Computed values

According to r²SCAN+rVV10, SnP2O4F5 (I4/m) has a V/N of 17 Å³ per atom.
At the r²SCAN level, InSbSe3 (R3m) shows a V/N of 27 Å³ per atom.